| Crystal | Symmetry | System | Functional | Remark | Result |
|---|---|---|---|---|---|
| hydroxylated α-cristobalite SiO2(101) (single silanols, 4.9 OH/nm²) | - | reaction O-H* + Al(OiPr)3 → O-Al(OiPr)2* + iPrOH (first ligand exchange), in-plane supercell area of 1.63 nm² | r2SCAN+rVV10 | this method missed its lab check on barriers | activation barrier (from the adsorbed state) 0.19 eV; transition-state energy (relative to the separated reactants) -2.00 eV; reverse barrier (from the adsorbed products) 0.73 eV; overall barrier (largest rise from any state to a later one, desorption included) 1.00 eV |
| aqueous cleavage of the Ge-O bond of Ge(GeH3)3-OGeH3 (a cluster model of germanium's native oxide) by HF with H3O⁺ | - | associative mechanism, 3 additional explicit waters, preformed etchant complex at 1 mol/L | r2SCAN-D4/SMD//B3LYP-D4 | this method missed its lab check | Gibbs energy barrier at 25 °C (largest rise from the reactants or any minimum reached first) 20.7 kJ/mol; log10 of the Eyring rate per bond in s⁻¹ (25 °C, 1 mol/L of preassociated etchant) 9.2 |
| one adsorbed copper atom at a step with a triangular microfacet (B type) on the (0001) surface of osmium | - | - | transition-state theory on r2SCAN+rVV10 | this method missed its lab check on barriers; only a scale, as the barrier is under 3 kT | rate per path of hopping on the terrace (400 °C) 1.2e+11 s⁻¹ |
| otherwise hydrogen-covered silicon (110) face | - | band of the bend of SiH bonded to Ge and two Si (mixed with the wag of PH2 bonded to Ge; 3 modes per cell) at the reacting site after the step PH3(g) → PH2* + H* (at two bonded surface atoms (bare Ge and bare Ge)), in-plane cell area of 1.3 nm² | rev-vdW-DF2 | not checked against measurements; the product may have lower forms | infrared intensity (per cell, field normal to the surface) 5.0 km/mol |
| SiF4_ads on platinum (111) | - | - | rev-vdW-DF2 | this method missed its lab check | adsorption energy (negative if bound) -0.22 eV; formation energy (against HF(g), SiH4(g) and H2(g)) -5.37 eV |
| one adsorbed gold atom at a step with a triangular microfacet (B type) on the (0001) surface of hafnium | - | - | transition-state theory on r2SCAN+rVV10 with PBEsol's prefactor | this method missed its lab check on barriers; the slab's magnetism may be an artefact | rate per path of descending the step by a hop (25 °C) 4.6 s⁻¹; rate per path of descending the step by a hop (100 °C) 970 s⁻¹; rate per path of descending the step by a hop (250 °C) 430000 s⁻¹; rate per path of descending the step by a hop (400 °C) 1.3e+07 s⁻¹ |
| pristine (001) facet of m-HfO2 | - | S atom (bonded to 2 H, and to Hf of the surface; donating an H bond to O) of intact adsorbed H2S, areal coverage of 0.95 per square nanometer | r2SCAN on r2SCAN+rVV10 geometries | the surface is metastable, as it has a lower form; at best metastable, as a reacted form is lower | Bader charge of S (ground state) -0.20 e; Bader charge of S (with the core hole, counting its charge) -0.18 e; adsorbate's gain of Bader electrons with the core hole (which overstates the charge transfer) 0.29 |
| wurtzite ZnO | P6_3mc | Er-on-Zn substitution, net charge +1 e | PBEsol (partly with r2SCAN force constants) + T-matrix | not checked against measurements; the defect's scattering is probably a little low; a charged defect's resonance can depend on the cell's size | lowest resonant phonon-scattering frequency (sharp or broad, from the scattering phase shifts) 1.4 THz |
| HCOOH* → COOH* + H* on Ir(111) precovered with 2.9 CH2CHCH2/nm² | - | in-plane cell area 1.03 nm² | optB88-vdW//rev-vdW-DF2 | the same calculation in rev-vdW-DF2 missed its lab check on clean surfaces' barriers | activation barrier from the adsorbed reactant 0.79 eV; reverse activation barrier from the separately adsorbed products 1.44 eV; energy of the transition state less that on the clean surface, both relative to the gas 0.16 eV |
| monoclinic ZrO2 | - | F at an interstitial site paired with a Cl-on-O substitution, charge +1, spin 1/2, on the O site with 3 Zr at a mean 2.09 Å, about C1 symmetry, nucleus: O with 4 Zr at 2.17 to 2.26 Å, 2.66 Å from the atom with the most spin | PBEsol on HSE06 geometries | this charge is never the stable one | isotropic ¹⁷O hyperfine coupling a -6.90 MHz; axial ¹⁷O hyperfine coupling b (A∥ = a + 2b) -4.73 MHz; quadrupole coupling eQVzz/h of ¹⁷O -0.80 MHz; net spin on the atom (in its Voronoi cell) 0.029 electrons |
| A-La2O3 | - | Ni-on-La substitution, net magnetization 4 μB (q = +1), 3 μB (q = 0) | DD-r2SCAN | the same atoms are lower as another defect; such values missed their lab check | vertical emission energy if radiative (electron capture at charge +1) 3.59 eV; vertical photoionization energy (electron release from charge 0) 5.85 eV |
| a single Co adatom on monolayer 1T-ZrS2 | - | - | rev-vdW-DF2 | the same calculation in r2SCAN+rVV10 missed its lab check on barriers | hopping diffusion barrier in the easiest direction 1.090 eV |
| 2H-MoTe2 | P6_3/mmc | Ta at an interstitial site | HSE06 | a lower state may be missing; this method missed its lab check | highest stable charge 1 e; lowest stable charge -1 e |
| the transition state of the gas-phase ligand exchange WH(O)F3 + BH3 → WH2(O)F2 + BH2F | - | singlet path, step 2 of 2 | ωB97X-D3(BJ) | - | W-F distance (bond that the reaction breaks) 2.67 Å; W-F Mayer bond order (bond that the reaction breaks) 0.08; B-H distance (bond that the reaction breaks) 2.77 Å; B-H Mayer bond order (bond that the reaction breaks) 0.00; W-H distance (bond that the reaction forms) 1.70 Å; W-H Mayer bond order (bond that the reaction forms) 0.95 |
| amorphous oxide of In and Zn in the atomic ratio 5:1 | - | In atom (bonded to 4 O and 1 H; to 5 O without the defect; 1.99 Å from the defect) at an O vacancy with one H 3.7 Å away (charge -1; as H on metal; the missing O was bonded to 3 In; the metals nearest to the vacant site are In at 1.9 Å, In at 2.0 Å, In at 2.4 Å, In at 2.7 Å and Zn at 4.0 Å) | LAK on r2SCAN geometries | such values missed their lab check, which had only other elements; a learned potential made the glass; the structure isn't a minimum in HSE06; it may ionize in a larger cell; metals trap two of the electrons, and in HSE06 such forms are almost never as stable as charge +1 | quadrupole coupling C_Q of ¹¹⁵In 188 MHz |
| bixbyite Y2O3 | - | O interstitial paired with a Ge-on-Y substitution, charge +2, C1 symmetry, atom: the defect's O, with 1 O, 1 Ge and 2 Y as neighbours | r2SCAN | - | on-site force constant (stiffest axis, with all other atoms held) 25.3 eV/Å²; on-site force constant (middle axis, with all other atoms held) 12.9 eV/Å²; on-site force constant (softest axis, with all other atoms held) 3.43 eV/Å² |
| monoclinic InGaZnO4 | P2/m | Zn on the Ga site paired with a N-on-O substitution, cation-ordered structure, O site coordinated by 1 Ga + 3 In, average distance 2.15 Å, total magnetic moment 1 μB for q = +3 and 2 μB for q = +2, metastable configuration for q = +2 | HISS + one-dimensional multiphonon theory with HSE06 coupling | it has rearranged away from the named sites; an unsure charge correction; from an extrapolated curve; near or past the s-wave limit, so it only shows fast capture; such values missed their lab check badly, and real capture can be far faster | direct multiphonon capture cross-section at 300 K (electron capture at charge +3) 1.1e-12 cm² |
| single I_Sc defect 2.6 Å beneath the Sc-terminated ScSi(010) surface | - | cell axes ordered c < a < b | RPBE on rescaled rev-vdW-DF2 geometries | the same calculation in rev-vdW-DF2 missed its lab check on pure metals; reference state: run without spin, though it may be magnetic; reference state: metastable, as a structure with a displaced host atom lies lower | segregation energy (from the like site 4.8 Å deep, negative if this site is favored) -0.02 eV |
| ZrSiO4 | I41/amd | interstitial As | r2SCAN with HSE06 band edges | a lower state may be missing | zero phonon line (hole capture at charge +1) 3.29 eV; relaxation energy (hole capture at charge +1) 1.54 eV; emission width at 300 K (hole capture at charge +1) 0.78 eV |
| 4H-SiC | - | Os-on-Si substitution, 4H polytype, charge -1, spin 1/2, on the hexagonal site of Si, about Cs symmetry, nucleus: C with 4 Si at 1.88 to 1.90 Å, 4.77 Å from the atom with the most spin | DD-PBE0 on HSE06 geometries | - | isotropic ¹³C hyperfine coupling a 14.9 MHz; axial ¹³C hyperfine coupling b (A∥ = a + 2b) 0.67 MHz; net spin on the atom (in its Voronoi cell) 0.008 electrons |
| wurtzite GaN | P63mc | Os on Ga's site, charge 0, spin 1/2, about Cs symmetry, nucleus: Ga with 4 N at 1.95 to 1.96 Å, 3.19 Å from the atom with the most spin, mean of 2 alike | HSE06 | - | quadrupole coupling eQVzz/h of ⁶⁹Ga -3.11 MHz; field-gradient asymmetry η 0.56; net spin on the atom (in its Voronoi cell) 0.005 electrons; net d spin on the atom (in its PAW sphere) 0.001 electrons |
| amorphous oxide of In and Zn in the atomic ratio 2:1 | - | O atom (neighbours Zn at 1.93 Å (which has 4 O), Zn at 2.02 Å (4 O), Zn at 2.06 Å (4 O), In at 2.14 Å (5 O)), pristine structure from quench run 8, 1 eV line broadening, absolute energy scale set by the measured peak of ZnO | r2SCAN with half a core hole | not checked against measurements; a learned potential made the glass | peak cross-section of the O K-edge absorption (1st of 3 peaks) 1.17 Mb; peak cross-section of the O K-edge absorption (2nd of 3 peaks) 1.21 Mb; peak cross-section of the O K-edge absorption (3rd of 3 peaks) 0.47 Mb |
| amorphous oxide of In and Zn in the atomic ratio 1:1 | - | In atom (bonded to 6 O; 3.86 Å from the defect) at an O vacancy (charge 0; the missing O was bonded to 3 In and 1 Zn; nearest metals Zn at 1.6 Å, In at 2.0 Å, In at 2.0 Å, In at 2.9 Å and In at 3.1 Å) | r2SCAN | such values missed their lab check, which had only other elements; a learned potential made the glass | quadrupole coupling C_Q of ¹¹⁵In 230 MHz; field-gradient asymmetry η 0.24 |
| tetragonal PbTiO3(001) thin film (space group P4mm) with aluminum (001) top and bottom electrodes shorted together | - | film 16 cation planes thick, bottom/top terminal layers TiO2/PbO, fcc Al electrodes adopting the film's in-plane lattice parameter, abrupt, single-domain | r2SCAN+rVV10 | not checked against measurements; carriers spilled into the film in r2SCAN+rVV10, so barriers and fields reflect a pinned band edge, not the interface; an electrode reconstructed | voltage on the top electrode that makes both polarities equally stable (to first order) 0.38 V |